{"compound": "LaAg5F8", "space_group": "I-4m2, no. 119", "method": "r²SCAN", "electrons per atom (filled shells, Ag 4d)": 9.9, "band centre from the valence band top (filled shells, Ag 4d) [eV]": -1.31, "electrons per atom (filled shells, La 5d)": 0.9, "band centre from the valence band top (filled shells, La 5d) [eV]": -4.32, "electrons per atom (filled shells, La 4f)": 0.2, "band centre from the valence band top (filled shells, La 4f) [eV]": -3.51}